Computed values

Calculations on the Mo_Cu-H_i pair in cubic Cu in Fm-3m (supercell of 108 sites, pair distance 1.87 Å, 4 shared host neighbours, H with 5 neighbouring Cu) with r²SCAN (remark: not checked against measurements) yield a binding energy of the complex (positive if association is favoured) of 0.216 eV.